{"formula": "wurtzite BN", "case": "+3% axial strain in the [11-20] direction", "xc": "r2SCAN+D4", "energy relative to the unstrained structure [meV per atom]": 14.88, "uniaxial stress (+ tensile, − compressive) [GPa]": 26.35}
{"formula": "LiAlBr4", "case": "sheet, on the lattice of LiAlCl4", "xc": "HSE", "E_vac − E_VBM [eV]": 7.18}
{"formula": "ordered BaZr0.5Ti0.5O3", "sg": "No. 225", "xc": "r2SCAN0", "calculated minimum direct band gap [eV]": 5.064}
{"formula": "perovskite VSrO3", "case": "moments aligned ferromagnetically", "xc": "SCAN", "electronic density of states near the Fermi level (within about 0.4 eV) [states/eV per atom]": 0.329, "spin polarisation near the Fermi level [%]": 82.29}
{"formula": "W4N3", "sg": "I4/mmm", "xc": "MS2", "electronic density of states near the Fermi level (within about 0.2 eV) [states/eV per atom]": 0.664}
{"formula": "Ti3SrBa2O9", "sg": "No. 65", "case": "+2.4% axial strain in the [100] direction", "xc": "GGA-PBEsol", "hole effective mass (harmonic mean over directions) [m0]": 1.167, "energy relative to the unstrained structure [meV per atom]": 5.966, "uniaxial stress (+ tensile, − compressive) [GPa]": 6.643}
{"formula": "GePb4", "sg": "No. 166", "xc": "GGA-PBE", "electronic density of states near the Fermi level (within about 0.2 eV) [states/eV per atom]": 0.287, "Hill shear modulus [GPa]": 10.92, "VRH Young's modulus [GPa]": 29.11, "C11 [GPa]": 44.61, "C12 [GPa]": 20.53, "C13 [GPa]": 21.23}
{"formula": "Ti2MnNaF11", "sg": "No. 12", "xc": "PBE+U", "unit-cell edge length a [Å]": 9.020, "b [Å]": 6.713, "cell parameter along the c axis [Å]": 7.520, "cell angle beta (conventional cell) [deg]": 115.6}
{"formula": "Cu3PSe4", "sg": "Pmn21", "case": "+0.5% biaxial strain in the (100) plane", "xc": "r²SCAN", "longest Se–neighbour distance in the first coordination sphere [Å]": 2.435, "ε_zz (z normal to the (100) plane) [%]": -0.395}
{"formula": "Co3Fe", "sg": "No. 47", "case": "+1% axial strain in the [010] direction", "xc": "GGA-PBEsol", "mean atomic volume [Å³ per atom]": 10.6}
{"formula": "Sr2HfTiO6", "sg": "Amm2", "xc": "GGA-PBEsol", "mean atomic volume [Å³ per atom]": 12.9}
{"formula": "Zr5MgBa4O15", "sg": "No. 65", "xc": "GGA-PBE", "remark": "without LO-TO splitting", "maximum zone-center phonon frequency (no LO-TO splitting) [cm^-1]": 814}